Calculated properties

With r²SCAN, we obtain for orthorhombic ScCdInO4 in Imma, #74 (+3% uniaxial strain along [100]) (remark: doubtful) a hole mass (harmonic mean over directions) of 2.020 m_e.

With PBEsol, we obtain for cubic MgZnAl4O8 in F-43m, #216 (remark: doubtful) a hole mass (harmonic mean over directions) of 1.076 m_e.

With PBEsol, we obtain for cubic SrCaSn2O6 in Fm-3m, #225 (at 2.5 GPa) (remark: doubtful) a hole mass (harmonic mean over directions) of 0.980 m_e.

With r2SCAN+rVV10, we obtain for rhombohedral Mg3GaAlO6 in R3m, #160 (+1.5% uniaxial strain along [0001], other dimensions held) (remark: doubtful) a hole mass (harmonic mean over directions) of 2.862 m_e.

Calculations on Cd3SeTe2 in Imm2 (+3.6% shear strain between [010] and [100]) with LDA yield a hole mass (harmonic mean over directions) of 0.127 m_e, an energy relative to the unstrained cell of 1.063 meV/atom and a shear stress of 0.304 GPa.

With GFN1-xTB (tight binding), we obtain for hexagonal tungsten sulfoselenide in P-6m2, #187 (-2.25% uniaxial strain along [11-20]) a hole mass (harmonic mean over directions) of 0.759 m_e, an energy relative to the unstrained cell of 5.729 meV/atom and a uniaxial stress, positive in tension of -4.713 GPa.

With r2SCAN+D3(BJ), we obtain for Sn3S4Se2 in Cm (-2.25% biaxial strain in the (001) plane) a hole mass (harmonic mean over directions) of 0.631 m_e, an energy relative to the unstrained cell of 12.51 meV/atom and a mean in-plane stress, positive in tension of -3.807 GPa.

With r²SCAN, we obtain for ilmenite cadmium titanium oxide in R-3, #148 (remark: doubtful) a hole mass (harmonic mean over directions) of 1.701 m_e.

Measurements on unstrained SiC (4H, P63mc) find a hole mass of 1 m_e (density-of-states). Calculations on 4H-SiC in P63mc (-3% biaxial strain in the (0001) plane) with PBE+D3 yield a hole mass (harmonic mean over directions) of 0.759 m_e.

With PBE+D3(BJ), we obtain for rhombohedral Ga4TeSe2S in R3m, #160 (-0.75% uniaxial strain along [11-20]) a hole mass (harmonic mean over directions) of 0.260 m_e, an energy relative to the unstrained cell of 0.411 meV/atom and a uniaxial stress, positive in tension of -0.620 GPa.

With PBE, we obtain for SnGe2SiO8 in Cmm2 (-1% biaxial strain in the (001) plane) a hole mass (harmonic mean over directions) of 1.409 m_e, an energy relative to the unstrained cell of 2.466 meV/atom and a mean in-plane stress, positive in tension of -3.567 GPa.

Calculations on MgCd3S4 in R3m (+2.4% uniaxial strain along [0001]) with PBE (remark: doubtful: the differences between the cells may be largely numerical noise or rounding) yield a hole mass (harmonic mean over directions) of 0.424 m_e.